First-principles data

We ran r2SCAN on B at the (20-21)[1-210] symmetric tilt grain boundary in hcp Ru (interstitial occupancy, solute areal density of 4.18×10¹⁴ cm⁻²) and found that its shortest B–Ru interatomic distance is 2.09 Å, its Bader charge of the B solute is -0.05 e and its extra boundary-normal displacement of the grains compared with the clean boundary (positive = expansion) is 0.20 Å.